First-principles data

We ran the study of doping limits (r2SCAN, against HSE06's band edges) on lithium hydride (P63/mmc, #194) and found that its p-type doping limit above the VBM is 2.10 eV and its n-type Fermi-level pinning position below the conduction band edge is 0.75 eV.